At the PBE level, a (10-10) slab of δ-AuSn (P6_3/mmc) (d_slab = 3.8 Å) shows a work function of 4.3 eV.

At the r2SCAN level, a (110) slab of rock-salt indium nitride (Fm-3m) (d_slab = 11.5 Å) shows a work function of 4.5 eV.

According to r2SCAN, a nanosheet of TaMoS4 has a work function of 6.1 eV.

At the r2SCAN level, a (010) slab of WGeSi (Cmcm) (d_slab = 16.1 Å) shows a work function of 4.4 eV.